Computed values

Compound	Symmetry	Method	Total EPC strength
Ti3GaC4	Pm-3m, no. 221	linear response in r²SCAN	0.41